DFT results

| Crystal | Space group | Method | V/N [Å3/atom] |
|---|---|---|---|
| Ag2PdS | Cmcm | r2SCAN+rVV10 | 17.0 |
| Bi3InMnSc | P3m1 | r2SCAN+rVV10 | 27.1 |
| IrBi2O7 | P21/c | r2SCAN+rVV10 | 13.3 |
| TaAl3Y2Sr2O12 | P1 | r2SCAN meta-GGA | 11.0 |